First-principles data

| formula | system | theory | remark | isotropic component of the ⁹¹Zr hyperfine tensor [MHz] |
|---|---|---|---|---|
| monoclinic ZrO2 | Al(Zr)-Y(Zr) pair, charge -1, spin 1/2, about C1 symmetry, nucleus: Zr with 7 O at 2.05 to 2.28 Å, 6.76 Å from the atom with the most spin | PBEsol on HSE06 geometries | this charge is never the stable one; the isotropic part is numerically unsure by about 3 MHz; the isotropic part lacks core polarization | -1.79 |